Computed values

formula, case, theory, remark, oxygen-17 quadrupolar coupling C_Q [MHz]
amorphous ternary oxide containing indium and gallium in a mole ratio of 1 to 1, "O atom (bonded to 2 In and 1 Ga; 2.83 Å from the defect) at an O vacancy holding two H (charge +2; as one H on metal and a hydroxyl; the missing O was bonded to 3 In and 1 Ga; nearest metals In at 2.0 Å, In at 2.2 Å, Ga at 2.4 Å, In at 2.8 Å and In at 3.8 Å)", LAK on r2SCAN geometries, such values missed their lab check; a learned potential made the glass, 4.88